| compound | symmetry | system | functional | remark | result |
|---|---|---|---|---|---|
| scheelite-type calcium molybdate | I41/a, no. 88 | lutetium substituting for calcium (LuCa), 12.5% Lu | PBEsol | doubtful: the moment doesn't fit the electron count, so bands are partly filled on this k-mesh | total magnetic moment per cell 0.782 Bohr magnetons; largest local spin magnetic moment μ_spin 0.143 Bohr magnetons |
| tetragonal ordered Mg0.6Hg0.4Se(100) | I-4m2, no. 119 | 6.4 Å film | BLYP+D3(BJ) | - | electron affinity 3.7 eV |
| tetragonal ordered Cd0.25Zn0.75Se | I-42m, no. 121 | - | r2SCAN | - | bulk modulus K 62 GPa |
| V3W2Al | P4/mmm | (101) surface, 11.7 Å film | OFR2 | - | N(E) within ~0.2 eV of EF 0.912 states/eV per atom |